DFT results

At the r2SCAN+rVV10 level, Im-3m Na(110) on Pm-3m TiRu(110) shows a work of separation per unit area of 1.42 J/m², a shortest nearest-neighbour distance across the interface of 3.07 Å and a work function of Na minus that of TiRu of -1.79 eV.
At the r2SCAN+rVV10 level, cubic Ge(110) covered by tetragonal Bi2O2Se(103) shows a work of separation per unit area of 1.09 J/m², a shortest nearest-neighbour distance across the interface of 1.82 Å and an interface dipole of -0.636 eV.
According to r2SCAN meta-GGA, tetragonal Zr2Fe has a density ρ of 6.94 g/cm³, an energy above the lowest-energy combination of other phases of 112 meV per atom, a cohesive energy of 5.34 eV atom⁻¹ and a DOS(E_F) of 1.25 per eV per atom.
At the r2SCAN+rVV10 with HSE06 band edges level, F-43m GaSb(110) on R-3m BaGeF6(01-12) shows a valence band offset of GaSb with respect to BaGeF6 of 6.13 eV and a conduction band offset of GaSb with respect to BaGeF6 of -1.81 eV.
According to r2SCAN+rVV10 with HSE06 band edges, P-3m1 Er2O2Se(01-11) on Pm-3m SrTiO3(100) (remark: 4f levels left out) has a valence band offset of Er2O2Se with respect to SrTiO3 of 1.88 eV and a conduction band offset of Er2O2Se with respect to SrTiO3 of 1.51 eV.
According to DD-r2SCANH with spin-orbit coupling, zircon-type hafnium silicate has an E_g^dir − E_g (DD-r2SCANH) of 0.40 eV.
At the r2SCAN+rVV10 with HSE06 band edges level, the tetragonal Ba3SiO5(001)/cubic SrO(100) heterojunction shows a valence band offset of Ba3SiO5 with respect to SrO of 1.32 eV and a conduction band offset of Ba3SiO5 with respect to SrO of 1.49 eV.
At the r2SCAN+rVV10 level, Pbcn BiVO4(010) on Cm AlGa3N4(010) [wurtzite (11-20)] shows a work of separation per unit area of 1.74 J/m², a shortest nearest-neighbour distance across the interface of 1.77 Å and an interface dipole of 0.950 eV.